Benchmark for alpha-ThSi2-type LaGe2

Band gap
- calculated, PBE: 0.00 eV
- calculated, TPSS: 0.00 eV
- calculated, LDA: 0.00 eV
- calculated, r²SCAN+rVV10: 0.00 eV
- calculated, PBE+D3: 0.00 eV
- calculated, MN15-L: 0.00 eV
- calculated, PBEsol: 0.00 eV
- calculated, LDA+SOC: 0.00 eV
- calculated, AM05: 0.00 eV
- calculated, HSEsol: 0.00 eV
- calculated, r2SCAN: 0.00 eV
- calculated, HSE06: 0.00 eV
- calculated, MS2: 0.00 eV
- lab: 0 eV (ThSi2 type (tI12), a metal, no gap)

Density
- calculated, r²SCAN+rVV10: 6.61 g/cm³
- calculated, PBE: 6.458 g/cm³
- calculated, r2SCAN: 6.52 g/cm³
- lab: 7.059 g/cm³ (α-ThSi2 type, pycnometric)

Lattice constant a
- calculated, PBE: 4.303 Å
- calculated, r2SCAN: 4.303 Å
- lab: 4.321 Å (α-ThSi2 type)

Lattice constant c
- calculated, r2SCAN: 15.62 Å
- calculated, PBE: 15.78 Å
- lab: 14.209 Å (α-ThSi2 type)